Calculated properties

- a-ZrSiO4, reaction Zr-O + NH3 → Zr-NH2 + H-O of one molecule with one Zr-O bond, one representative scissile bond (2.19 Å), attacked Zr centre bound to 7 O, leaving-group O bound to 1 Si and 2 Zr at 102° and 105° to the scissile bond: transition-state theory on r2SCAN+rVV10 (remark: not checked against measurements; a learned potential made the glass; other bonds change too; the search is unsure in glasses with a metal; leaves out any barrier to the bond's final parting; includes a lasting rearrangement of the glass; no tunnelling or back reaction) log10 of the reaction rate per bond in s⁻¹ at 400 °C, in equilibrium with the gas at 1 bar -9.3, log10 of the reaction rate per bond in s⁻¹ at 900 °C, in equilibrium with the gas at 1 bar -3.3
- a-LaAlO3, reaction Al-O + CH3OH → Al-OCH3 + H-O of one molecule with one Al-O bond, single representative site, bond length 1.75 Å, nearest neighbors 4 O for the attacked Al and 2 Al and 2 La for the leaving O, whose other bonds lie at 85°, 121° and 126° to the breaking bond: transition-state theory on r2SCAN+rVV10 (remark: not checked against measurements; a learned potential made the glass; other bonds change too; the search is unsure in glasses with a metal; the attacked bond doesn't fully break; a higher saddle may lie on the way; no tunnelling or back reaction) log10 of the reaction rate per bond in s⁻¹ at 400 °C, in equilibrium with the gas at 1 bar -20.5, log10 of the reaction rate per bond in s⁻¹ at 900 °C, in equilibrium with the gas at 1 bar -10.5